Simulation summary

compound  space group  functional  frequency of the lowest Γ-point optical mode (negative values denote imaginary frequencies) [cm-1]
rhombohedral NiRh₄  R3̄m, No. 166  MACE-MPA-0 (machine-learned potential)  80.44